Simulation summary

Compound, Theory, Remark, Ea from the adsorbed reactant [eV], Saddle-point energy with respect to the gaseous reactant [eV]
SiCl(CH3)3* → SiCl(CH3)2* + CH3* on Mo(110), optB88-vdW//rev-vdW-DF2, "the same calculation in rev-vdW-DF2 missed its lab check; the path may rise further; only an estimate, as no saddle converged; a reactant or product has no intact minimum; further bonds break past the saddle", 0.48, -0.28